Calculated properties

| Compound | Symmetry | Functional | Remark | E_f [eV atom⁻¹] |
|---|---|---|---|---|
| Ru2Co | P-62m | DFT-PBE | - | 0.12 |
| GaScBN₃ | No. 38 | DFT (LDA) | doubtful: it includes the strain energy of another functional's geometry | -0.82 |